DFT results

We ran r2SCAN + T-matrix on Ni on C's site in 4H-SiC (space group P63mc) (4H polytype, quasi-cubic (k) C site, neutral) (remark: not checked against measurements) and found that its frequency of resonant phonon scattering is 4.0 THz.